Calculations on cubic sodium tetrathioantimonate (wavelength: 1550) with at 1550 nm, r²SCAN carried to HSE06's gap by Miller's rule yield a largest phase-matched effective d at 1550 nm of 0.00 pm/V, a phase-matched d²/n³ at 1550 nm of 0.00 pm²/V², a powder's d at 1550 nm of 9.89 pm/V and a d for like polarisations at 1550 nm in the best direction of 13.51 pm/V. Calculations on LiNbO3-type zinc metatitanate (wavelength: 1550) with at 1550 nm, r²SCAN carried to HSE06's gap by Miller's rule yield a largest phase-matched effective d at 1550 nm of 0.19 pm/V, a phase-matched d²/n³ at 1550 nm of 0.00 pm²/V², a powder's d at 1550 nm of 7.03 pm/V and a d for like polarisations at 1550 nm in the best direction of 16.45 pm/V. Calculations on Pb(IO3)F in Pca21 (wavelength: 1550) with at 1550 nm, r²SCAN carried to HSE06's gap by Miller's rule yield a largest phase-matched effective d at 1550 nm of 5.94 pm/V, a phase-matched d²/n³ at 1550 nm of 4.27 pm²/V², a powder's d at 1550 nm of 6.82 pm/V and a largest d for like polarisations at 1550 nm of 10.85 pm/V.